TaN (tantalum mononitride) (P-6m2, no. 187), osmium diffusion by exchange with a vacancy, Ta-site species + V_Ta pair, chemical-potential range cut off by elemental precipitation or spontaneous vacancies, stability against other compounds not imposed by optB86b-vdW on r2SCAN geometries (remark: the same calculation in r2SCAN missed its lab check; diffusion in real samples may be far faster) => activation energy of diffusion with equilibrium vacancies (Ta-rich) 6.25 eV, activation energy of diffusion with equilibrium vacancies (N-rich) 3.58 eV